compound	symmetry	system	method	result
tungsten	-	Ge at infinite dilution	DFT (r2SCAN)	solution energy of Ge on the W site 1.19 eV; heat of solution of germanium on the tungsten sublattice at the solubility limit 1.19 eV; relaxation volume of Ge on the W site -1.5 Å³; E_b(Ge_W–vacancy) 0.62 eV
Ba11In6O3	I4/mcm	-	DFT (r2SCAN)	net magnetic moment μ 0.00 Bohr magnetons per atom
zircon gadolinium vanadate	-	-	r²SCAN (on a learned potential's structures, which DFT didn't relax again where its forces were small, with any size correction from that potential's own relaxations)	interstitial Cu migration barrier along the lowest-energy path 0.068 eV
BeIn2GeN4	Pmn21	-	hybrid DFT (HSE06)	calculated E_gap 2.14 eV
ikunolite (Bi4S3)	R-3m	-	DFT (r2SCAN)	calculated E_gap 0.00 eV
In6TeO12	R-3	(0001) surface	DFT (r2SCAN)	depth of the conduction band minimum below the vacuum level in semilocal DFT 5.48 eV; ionization potential (semilocal DFT) 7.39 eV
ScPdPt6	P4/mmm	-	DFT (r2SCAN)	modulus of rigidity (G) 83 GPa; Young's modulus 224 GPa
Sr2GeO4	Pna21	(100) surface	DFT (r2SCAN)	surface energy σ 0.91 J m-2